Calculated properties

Task: estimate the HSE06 result for AsNa3S4 (Pmn21, orthorhombic).
Answer: theoretical smallest direct gap 3.527 eV

When ZrO2 (tetragonal, P42/nmc) is measured, the smallest direct gap is 5.87 eV (film, nanostructure, 5 nm layers in Al2O3 nanolaminate, Al2O3 absorption subtracted, optical transmission and reflection).
Task: estimate the HSE06 result for ZrO2 (P42/nmc) (+2.25% shear strain between [100] and [001]).
Answer: theoretical smallest direct gap 5.839 eV, total energy per atom referenced to zero strain 0.526 meV/atom and τ 0.664 GPa

Q: What does MGGAC give for C10H12N2O4 (P-1)?
A: The theoretical smallest direct gap is 4.816 eV.

Task: estimate the LDA result for H4O2SSeSi2 (Pc, monoclinic) (with the lattice vectors of Ge2H4O2SSe).
Answer: theoretical smallest direct gap 3.037 eV

Task: estimate the HSE06 result for CdPbRb2 (Cmcm, orthorhombic) (with the lattice vectors of Cs2CdPb).
Answer: theoretical smallest direct gap 0.508 eV

Task: estimate the HSE06 result for BiLaO6Zn2 (R-3, rhombohedral) (+5.4% shear deformation between [11-20] and [1-100]).
Answer: theoretical smallest direct gap 3.379 eV, total energy per atom referenced to zero strain 7.834 meV/atom and τ 3.272 GPa

Q: What does r2SCAN give for C6H6BFO2 (P21/c, monoclinic) (biaxially strained by +2% in the (010) plane, cell otherwise fixed)?
A: The theoretical smallest direct gap is 4.205 eV.

As measured, MgTe (P63mc) has a band gap of 3.49 eV (β, wurtzite, direct).
Task: estimate the WC result for wurtzite MgTe (P63mc, hexagonal).
Answer: theoretical smallest direct gap 2.375 eV

Q: What does WC give for Au2CdPbS4 (Pmn21, orthorhombic)?
A: The theoretical smallest direct gap is 0.522 eV.

Task: estimate the r2SCAN result for C3HfSi2 (P3m1, trigonal) (under 6 GPa pressure).
Answer: theoretical smallest direct gap 1.599 eV

Q: What does HSE06 give for Ga2In2S3Te (Pm, monoclinic)?
A: The theoretical smallest direct gap is 1.874 eV.

Q: What does DD-r²SCANH give for YScO4 (Cm) (+1% biaxial strain in the (001) plane, other dimensions held)?
A: The theoretical smallest direct gap is 6.268 eV.